Computed values

compound & symmetry & functional & result \\
\hline
SrAuTeO$_6$ & #5 & DFT (r2SCAN) & quadrupole coupling size (Au) 127 MHz; highest NQR line (Au) 69.0 MHz; field gradient's asymmetry (Te) 0.06 \\
tetragonal Cs₂IrI₂Br₄ & I4/mmm, #139 & r²SCAN+rVV10 & quadrupole coupling size (Ir) 273 MHz; highest NQR line (Ir) 137 MHz \\
Eu$_3$Ir$_4$Ge$_4$ & #217 & DFT (r2SCAN) & quadrupole coupling size (Ir) 70.3 MHz; highest NQR line (Ir) 35.2 MHz \\
CaAuZnGe$_2$ & #119 & DFT (r2SCAN) & quadrupole coupling size (Au) 126 MHz; highest NQR line (Au) 63.0 MHz \\
SrIr2GeAs & I4mm & DFT (r2SCAN) & quadrupole coupling size (Ir) 117 MHz; highest NQR line (Ir) 59.1 MHz \\
Ti$_2$Ni$_5$Ir & #55 & DFT (r2SCAN) & quadrupole coupling size (Ir) 309 MHz; highest NQR line (Ir) 157 MHz \\
Mg$_2$OsH$_4$ & #63 & DFT (r2SCAN) & quadrupole coupling size (Os) 216 MHz; highest NQR line (Os) 114 MHz \\
BaCa3Au4 & P4/mmm & DFT (r2SCAN) & quadrupole coupling size (Au) 99.7 MHz; highest NQR line (Au) 51.8 MHz \\
La$_4$RuIr$_2$ & #12 & DFT (r2SCAN) & quadrupole coupling size (Ir) 638 MHz; highest NQR line (Ir) 340 MHz \\
La2Ni4AuP3 & P-4m2 & DFT (r2SCAN) & quadrupole coupling size (Au) 184 MHz; highest NQR line (Au) 91.9 MHz \\
TiRuIrPt & #47 & DFT (r2SCAN) & quadrupole coupling size (Ru) 14.3 MHz; highest NQR line (Ru) 3.98 MHz; field gradient Vzz (Ir) -4.44 ×10²¹ V/m²; field gradient's asymmetry (Ir) 0.45; quadrupole coupling size (Ir) 87.7 MHz; highest NQR line (Ir) 45.3 MHz \\
Mg$_3$IrAl$_3$Ge$_2$ & #189 & DFT (r2SCAN) & quadrupole coupling size (Ir) 185 MHz; highest NQR line (Ir) 92.3 MHz \\